Formula, Symmetry, Functional, E_f [eV/atom]
KCsBrI, R3m, MS2, -1.82